compound; case; method; remark; result
gaseous CH3NH2; 10 Pa in 100 Pa N2; unimolecular rate theory on r²SCAN-D4//PBE0-D3(BJ); the same calculation in ωB97M-V missed its lab check on main-group rates; "log10 of an upper bound on the total one-step unimolecular decomposition rate in s⁻¹ (100 °C) -29.0; log10 of an upper bound on the total one-step unimolecular decomposition rate in s⁻¹ (200 °C) -19.8; log10 of an upper bound on the total one-step unimolecular decomposition rate in s⁻¹ (300 °C) -13.9; log10 of an upper bound on the total one-step unimolecular decomposition rate in s⁻¹ (400 °C) -9.8; temperature at which an upper bound on the total one-step unimolecular decomposition rate reaches 0.01 s⁻¹ 745 °C"
gaseous Al(EtCp); 10 Pa in 100 Pa N2; unimolecular rate theory on PBE0-D3(BJ); the same calculation in ωB97M-V missed its lab check on main-group rates; "log10 of an upper bound on the total one-step unimolecular decomposition rate in s⁻¹ (100 °C) -22.7; log10 of an upper bound on the total one-step unimolecular decomposition rate in s⁻¹ (200 °C) -14.9; log10 of an upper bound on the total one-step unimolecular decomposition rate in s⁻¹ (300 °C) -9.4; log10 of an upper bound on the total one-step unimolecular decomposition rate in s⁻¹ (400 °C) -5.3; temperature at which an upper bound on the total one-step unimolecular decomposition rate reaches 0.01 s⁻¹ 510 °C"
gaseous CH3C(CH3)O; 10 Pa in 100 Pa N2; unimolecular rate theory on PBE0-D3(BJ); "the same calculation in ωB97M-V missed its lab check on main-group rates; faster routes may be missing"; "log10 of an upper bound on the total one-step unimolecular decomposition rate in s⁻¹ (100 °C) -29.8; log10 of an upper bound on the total one-step unimolecular decomposition rate in s⁻¹ (200 °C) -19.5; log10 of an upper bound on the total one-step unimolecular decomposition rate in s⁻¹ (300 °C) -12.8; log10 of an upper bound on the total one-step unimolecular decomposition rate in s⁻¹ (400 °C) -8.2; temperature at which an upper bound on the total one-step unimolecular decomposition rate reaches 0.01 s⁻¹ 630 °C"
gaseous MoOI4; 10 Pa in 100 Pa N2; unimolecular rate theory on r²SCAN-D4//PBE0-D3(BJ); the same calculation in ωB97M-V missed its lab check on main-group rates; "log10 of an upper bound on the total one-step unimolecular decomposition rate in s⁻¹ (100 °C) 2.1; log10 of an upper bound on the total one-step unimolecular decomposition rate in s⁻¹ (200 °C) 3.9; log10 of an upper bound on the total one-step unimolecular decomposition rate in s⁻¹ (300 °C) 4.9; log10 of an upper bound on the total one-step unimolecular decomposition rate in s⁻¹ (400 °C) 5.5"
gaseous RuOF4; 10 Pa in 100 Pa N2; unimolecular rate theory on PBE0-D3(BJ); the same calculation in ωB97M-V missed its lab check on main-group rates; "log10 of an upper bound on the total one-step unimolecular decomposition rate in s⁻¹ (100 °C) -21.0; log10 of an upper bound on the total one-step unimolecular decomposition rate in s⁻¹ (200 °C) -13.3; log10 of an upper bound on the total one-step unimolecular decomposition rate in s⁻¹ (300 °C) -8.5; log10 of an upper bound on the total one-step unimolecular decomposition rate in s⁻¹ (400 °C) -5.2; temperature at which an upper bound on the total one-step unimolecular decomposition rate reaches 0.01 s⁻¹ 545 °C"
gaseous Ru(PF3)5; 10 Pa in 100 Pa N2; unimolecular rate theory on ωB97M(2)//PBE0-D3(BJ); the same calculation in ωB97M-V missed its lab check on main-group rates; "log10 of an upper bound on the total one-step unimolecular decomposition rate in s⁻¹ (100 °C) -7.1; log10 of an upper bound on the total one-step unimolecular decomposition rate in s⁻¹ (200 °C) -1.5; log10 of an upper bound on the total one-step unimolecular decomposition rate in s⁻¹ (300 °C) 2.2; log10 of an upper bound on the total one-step unimolecular decomposition rate in s⁻¹ (400 °C) 4.8; temperature at which an upper bound on the total one-step unimolecular decomposition rate reaches 0.01 s⁻¹ 190 °C"
gaseous MoBr3; 10 Pa in 100 Pa N2; unimolecular rate theory on PBE0-D3(BJ); the same calculation in ωB97M-V missed its lab check on main-group rates; "log10 of an upper bound on the total one-step unimolecular decomposition rate in s⁻¹ (100 °C) -30.7; log10 of an upper bound on the total one-step unimolecular decomposition rate in s⁻¹ (200 °C) -21.6; log10 of an upper bound on the total one-step unimolecular decomposition rate in s⁻¹ (300 °C) -15.8; log10 of an upper bound on the total one-step unimolecular decomposition rate in s⁻¹ (400 °C) -11.8"
gaseous NbBr4; 10 Pa in 100 Pa N2; unimolecular rate theory on ωB97M(2)//PBE0-D3(BJ); the same calculation in ωB97M-V missed its lab check on main-group rates; "log10 of an upper bound on the total one-step unimolecular decomposition rate in s⁻¹ (100 °C) -30.4; log10 of an upper bound on the total one-step unimolecular decomposition rate in s⁻¹ (200 °C) -20.7; log10 of an upper bound on the total one-step unimolecular decomposition rate in s⁻¹ (300 °C) -14.6; log10 of an upper bound on the total one-step unimolecular decomposition rate in s⁻¹ (400 °C) -10.4"
gaseous WF5; 10 Pa in 100 Pa of N2; unimolecular rate theory on PBE0-D3(BJ); the same calculation in ωB97M-V missed its lab check on main-group rates; "log10 of an upper bound on the total one-step unimolecular decomposition rate in s⁻¹ (100 °C) -47.3; log10 of an upper bound on the total one-step unimolecular decomposition rate in s⁻¹ (200 °C) -33.9; log10 of an upper bound on the total one-step unimolecular decomposition rate in s⁻¹ (300 °C) -25.1; log10 of an upper bound on the total one-step unimolecular decomposition rate in s⁻¹ (400 °C) -19.0"
gaseous MoOCl4; 10 Pa in 100 Pa of N2; unimolecular rate theory on ωB97M(2)//PBE0-D3(BJ); the same calculation in ωB97M-V missed its lab check on main-group rates; "log10 of an upper bound on the total one-step unimolecular decomposition rate in s⁻¹ (100 °C) -11.0; log10 of an upper bound on the total one-step unimolecular decomposition rate in s⁻¹ (200 °C) -5.7; log10 of an upper bound on the total one-step unimolecular decomposition rate in s⁻¹ (300 °C) -2.4; log10 of an upper bound on the total one-step unimolecular decomposition rate in s⁻¹ (400 °C) -0.2; temperature at which an upper bound on the total one-step unimolecular decomposition rate reaches 0.01 s⁻¹ 315 °C"
gaseous CH2CNH; 10 Pa in 100 Pa N2; unimolecular rate theory on ωB97M(2)//PBE0-D3(BJ); "the same calculation in ωB97M-V missed its lab check on main-group rates; faster routes may be missing"; "log10 of an upper bound on the total one-step unimolecular decomposition rate in s⁻¹ (100 °C) -26.0; log10 of an upper bound on the total one-step unimolecular decomposition rate in s⁻¹ (200 °C) -17.6; log10 of an upper bound on the total one-step unimolecular decomposition rate in s⁻¹ (300 °C) -12.2; log10 of an upper bound on the total one-step unimolecular decomposition rate in s⁻¹ (400 °C) -8.5; temperature at which an upper bound on the total one-step unimolecular decomposition rate reaches 0.01 s⁻¹ 710 °C"
gaseous AlI; 10 Pa in 100 Pa N2; unimolecular rate theory on CCSD(T)//PBE0-D3(BJ); the same calculation in ωB97M-V missed its lab check on main-group rates; "log10 of an upper bound on the total one-step unimolecular decomposition rate in s⁻¹ (100 °C) -41.8; log10 of an upper bound on the total one-step unimolecular decomposition rate in s⁻¹ (200 °C) -31.5; log10 of an upper bound on the total one-step unimolecular decomposition rate in s⁻¹ (300 °C) -24.9; log10 of an upper bound on the total one-step unimolecular decomposition rate in s⁻¹ (400 °C) -20.2"